Calculated properties

The reaction O-H* + AlMe2(OiPr) → O-AlMe2* + iPrOH (AlMe2(OiPr) = isopropoxodimethylaluminium) at a full inhibitor layer of (dimethylamino)trimethylsilane (bound by SiMe3(NMe2) + H* → SiC3H9* + C2H7N; 2.7 per nm²) on a-Al₂O₃ slab with 7.2 surface OH per nm² (10 Pa gas pressure, 1.11 nm² cell) was studied in transition-state theory on HSE06-D3(BJ)//r2SCAN+rVV10 (remark: not checked against measurements; from a constrained structure, not a true saddle; one patch of a glass that a learned potential made; the slab has a lower form; the top may be a constrained point on the way into the layer; with estimated vibrations), where its log₁₀ of the net reaction rate per surface site (s⁻¹) at 150 °C, side reactions ignored equals -2.9, its log₁₀ of the net reaction rate per surface site (s⁻¹) at 250 °C, side reactions ignored equals -3.5 and its log₁₀ of the net reaction rate per surface site (s⁻¹) at 350 °C, side reactions ignored equals -3.9. Within DFT-HSE06, diffusion of the interstitial H along the Σ7 (321)[-111] symmetric tilt grain boundary in diamond-cubic Si (charge +1) (remark: not checked against measurements; no finite-size charge correction) is found to have a migration barrier along [1̄11] of 0.98 eV, a migration barrier along [14̄5] of 0.98 eV and a lowest-direction migration energy relative to bulk of 0.48 eV. Within r2SCAN+rVV10, polar Pca2₁ HfO₂ containing In on 6.25% of cation sites together with compensating O-site vacancies on 1.56% of O sites (stress-free, single Hf₃₀In₂O₆₃ special quasirandom structure, collective polarization reversal through the nonpolar tetragonal intermediate) (remark: not checked against measurements) is found to have a ferroelectric switching barrier of 65.5 meV per formula unit, an energy of the switched state referenced to the as-built state, dopants staying on the same sites of -1.6 meV per formula unit and a switched charge density along c divided by two (P_s) of 50.0 μC/cm2. An O atom (bonded to 2 In and 1 Ga; 3.23 Å from the defect) at interstitial H (charge -1; as H on metal; nearest metals In at 1.8 Å, In at 2.6 Å, In at 3.2 Å, In at 3.4 Å and Ga at 3.4 Å) in amorphous InGaZnO_x (In/Ga/Zn molar ratio 1/2/1) was studied in DFT-r2SCAN (remark: such values missed their lab check; a learned potential made the glass; usually not the lowest form at this charge), where its nuclear quadrupole coupling constant C_Q of ¹⁷O equals 4.08 MHz and its quadrupole asymmetry parameter η equals 0.36. Within r2SCAN ΔSCF on r2SCAN+rVV10 geometries, an O atom (in HO2; bonded to H and O, and to Hf of the surface) of reacted H2O2 (split into HO2 (on Hf) and H (on O)) on pristine monoclinic HfO₂(1̄11) (θ = 0.76 nm⁻²) (remark: its lab check passed, but had no case like this; other products may be lower; less sure, as electrons probably drifted into a level that the hole pulls down) is found to have an O 1s binding energy (referenced to the vacuum level of the adsorbate-free surface, calibrated to one measured line) of 538.77 eV, an O 1s chemical shift referenced to the substrate's own O 1s line of 3.28 eV and a screening component of the substrate-referenced oxygen 1s binding-energy shift of 0.78 eV. the gas-phase reaction Al(SiH3)Cl2 → Al(SiH3)Cl + Cl was studied in ωB97M-V//PBE0-D3(BJ) (remark: not checked against measurements), where its bond dissociation enthalpy, ΔH_298 equals 490.6 kJ/mol, its ΔG_r at 298 K and 1 bar equals 447 kJ/mol, its ΔG_r at 500 K and 1 bar equals 416 kJ/mol and its ΔG_r at 700 K and 1 bar equals 386 kJ/mol. C on N's site in alpha-Si3N4 (space group P31c) (on the 2a site with 3 Si neighbours at a mean 1.73 Å) was studied in DFT-HSE06 (remark: the host's gap may be too narrow; not checked against measurements), where its trap level E_t − E_v (0/+) equals 1.47 eV, its donor ionization energy (0/+) equals 4.66 eV, its acceptor ionization energy (−/0) equals 2.54 eV and its trap depth E_c − E_t (−/0) equals 3.59 eV. Within DFT-PBEsol, diffusion of the pair of substitutional Al and a vacancy on Ti sites along the Σ13 (510)[001] symmetric tilt grain boundary in rock-salt TiN (remark: not checked against measurements) is found to have a migration barrier along [001] of 3.53 eV, a migration barrier along [15̄0] of 3.81 eV, a lowest-direction migration energy relative to bulk of -0.41 eV and a migration barrier in the easiest direction minus the bulk's, plus the segregation energy of -0.92 eV. Substitutional nitrogen on the oxygen site adjacent to substitutional lithium on the zinc site in IGZO (space group P2/m, #10) (Ga and Zn ordered in rows, charge +1, spin 1/2, on the O site with 2 Ga and 2 Zn at a mean 2.03 Å, about C1 symmetry, nucleus: Li with 4 O at 1.85 to 2.05 Å, part of the defect, 3.1 Å from the atom with the most spin) was studied in DD-PBE0 on HSE06 geometries (remark: this charge is never the stable one), where its contact hyperfine coupling to the lithium-7 nucleus equals -0.07 MHz, its anisotropic ⁷Li hyperfine constant b (A∥ = a + 2b) equals 0.65 MHz, its ⁷Li quadrupolar coupling constant C_Q equals -0.11 MHz and its net spin within the atom's Voronoi cell equals 0.000 electrons. Within PBEsol ΔSCF on r2SCAN+rVV10 geometries, a C atom (bonded to 3 H and N; one of 4 alike) of intact adsorbed Hf(NEtMe)4 on bare Ru(0001) (coverage 0.63 per nm²) (remark: not checked against measurements) is found to have a core-level C 1s binding-energy shift (relative to C bonded to 3 H and N in gaseous Hf(NEtMe)4, after adding the adsorbate-free surface's work function) of -0.44 eV. C_Si in NiSi₂(111) (Si termination, depth 4.6 Å) (C does not stay on-site when relaxed) was studied in rev-vdW-DF2 (remark: this method missed its lab check on pure metals; a whole plane shifted sideways, so it may depend on the slab's size), where its energy cost of replacing one silicon atom by carbon, relative to gaseous CH₄ less 2 H₂ and to solid silicon equals 4.83 eV. Within r2SCAN on r2SCAN+rVV10 geometries, a surface Ir atom (bonded to H and 9 Ir; level with the adsorbate-free surface's top heavy atom; one of 3 alike) beside reacted B2H6 (split into B2H3 (on Ir) and 3 × H (on Ir)) on clean (111) surface of iridium (θ = 0.98 nm⁻²) (remark: other products may be lower) is found to have a ground-state Bader charge of Ir of -0.03 e and a final-state Bader charge of Ir, including the core-hole charge of -0.18 e. Within DFT-r2SCAN, the C54 TiSi2(001) / rock-salt TiN(001) junction (named from the bottom of the stack upward, surface meshes matched 7:15, strained up to 1.5% to fit, 2° angle between close-packed rows of adjacent crystals, a and c taken as the shortest and longest axes) (remark: an idealized interface; a lower structure may exist) is found to have an interlayer spacing (between the lower TiSi2 and the upper TiN) of 2.49 Å, a min. interfacial d(Si-N) (bottom TiSi₂ to top TiN) of 2.72 Å, a min. interfacial d(Si-Ti) (bottom TiSi₂ to top TiN) of 2.60 Å, a min. interfacial d(Ti-N) (bottom TiSi₂ to top TiN) of 2.01 Å and a shortest Ti-Ti distance (between the lower TiSi2 and the upper TiN) of 2.78 Å. Within DFT-PBEsol, an isolated Mo atom adsorbed on Cu(111) covered by two pseudomorphic Zn overlayers (remark: not checked against measurements; the adatom is metastable, as it's lower once it enters or rearranges the surface; functionals disagree on its spin; the added element's arrangement is assumed) is found to have a surface migration energy by the hopping mechanism, easiest direction of 0.620 eV. a Co_Cu substitutional defect at the Σ5 (310)[001] symmetric tilt GB in CuAl₂ (θ) (0.91 nm² per solute atom) was studied in DFT-r2SCAN (remark: not checked against measurements), where its Rice-Wang strengthening energy per solute atom (positive = strengthening, negative = embrittling), solute in its most stable site on either fracture surface equals 0.06 eV, its ΔW_sep per unit area with the solute on its preferred fracture surface, at the most stable site equals 0.01 J m-2 and its surface segregation energy from a substitutional site in bulk CuAl₂, solute at its most stable site on either fracture surface (negative if bound) equals -0.03 eV. monoclinic Hf₀.₅Zr₀.₅O₂ (P21/c) with uncompensated O vacancies on 3.12% of O sites (0 GPa, Hf₁₆Zr₁₆O₆₂ quasirandom supercell, single configuration) was studied in HSE06 on r2SCAN+rVV10 geometries (remark: not checked against measurements), where its E_HOMO − E_HOMO(polar Pca2_1 phase), anion-aligned equals 0.54 eV and its conduction-band offset relative to the polar Pca21 phase (anion-aligned) equals -0.08 eV.